r²SCAN predicts that the (001) surface plane of L10 iron platinum (Fe termination above Pt and, on the other side, Pt termination above Fe) has a mean surface energy of 2.37 J/m² and a mean tensile surface stress averaged over directions of 2.4 N/m.

HSE06 predicts that Sr vacancy in Sr3AlP3 (Cmce) (site 8f at 0 0.17 0.15) has a transition level above valence band (-1/-2) of 0.60 eV and a transition level below conduction band (-1/-2) of 1.19 eV.

r2SCAN+rVV10 with HSE06 band edges predicts that Se vacancy in Mg3Te2Se (Cc) (remark: further charges may be stable) has a transition level above valence band (+2/0) of 1.45 eV, a transition level below conduction band (+2/0) of 1.75 eV, a transition level above valence band (0/-1) of 2.95 eV and a transition level below conduction band (0/-1) of 0.26 eV.

HSE06 predicts that the (010) surface plane of monoclinic SnGeS3 (P2_1/c, #14) (S termination above Sn, from the bulk band edges) has an electron affinity of 3.72 eV.

DD-RSH-CAM predicts that a Si-on-Al substitution (SiAl) in rhombohedral GaAlO3 (R32, #155) (remark: further charges may be stable) has a transition level above valence band (+1/-1) of 7.43 eV and a transition level below conduction band (+1/-1) of 0.25 eV.

DD-RSH-CAM gives a Cu monovacancy (VCu) in tetragonal SrCuTeF (P4/nmm, #129) a transition level above valence band (0/-1) of 0.08 eV and a transition level below conduction band (0/-1) of 3.16 eV.

DD-RSH-CAM predicts that the Ru interstitial (Ru(i)) in 4H-silicon carbide has an emission width at 300 K (hole capture at charge +1) of 0.46 eV.

r²SCAN predicts that a neutral As vacancy in MgZnSi2As4 (I-4) (As-rich) has a unrelaxed formation energy of 3.43 eV and a change of net moment of 1 μB.

r²SCAN gives the (110) surface plane of chalcopyrite cadmium silicon phosphide (P termination above CdSi) a surface energy of 0.81 J/m2.

r²SCAN predicts that a neutral Mg vacancy in La4MgIr (F-43m) (Mg-rich) has a formation energy of 1.44 eV.

r²SCAN predicts that the (100) surface plane of cubic YPd3S4 (Pm-3n, #223) (half a layer of YPd2 termination above PdS4) has an outer atoms move out from slab middle (Y) of -0.69 Å and an outer atoms move out from slab middle (Pd) of -1.08 Å.

r²SCAN gives the (100) surface plane of cubic WAl12 (Im-3, #204) (4 Al termination above WAl4) an outer atoms move out from slab middle (Al) of -0.21 Å.

r²SCAN predicts that a neutral N monovacancy (VN) in alpha″-Fe8N (under nitrogen-rich conditions) has a unrelaxed formation energy of 1.57 eV and a change of net moment of 0.5 μB.

HSE06 gives a Si-on-As substitution (SiAs) in monoclinic NH4ScAs2O7 (P2_1/c, #14) (4e Wyckoff site, (x, y, z) = (0.13, 0.59, 0.83)) (remark: The perfect crystal gains by a distortion that a defect or a carrier set off in another calculation, so it is probably unstable at 0 K, and these numbers are for the undistorted form) a transition level above valence band (+1/0) of 0.57 eV, a transition level below conduction band (+1/0) of 5.32 eV, a transition level above valence band (0/-1) of 1.43 eV and a transition level below conduction band (0/-1) of 4.46 eV.

r2SCAN+rVV10 with HSE06 band edges predicts that a Ce-on-Cd substitution (CeCd) in tetragonal Mg2CdZnSe4 (I-42m, #121) (at the chemical potential limit most favorable to the defect) (remark: further charges may be stable) has a formation energy with Fermi level at valence band top (charge +2) of -0.06 eV and a formation energy with Fermi level at valence band top (charge +1) of -0.24 eV.

r²SCAN predicts that the (010) surface plane of orthorhombic Ca2HfO4 (Pbam, #55) (O termination above Ca, from the bulk band edges) has an ionization potential of 4.99 eV.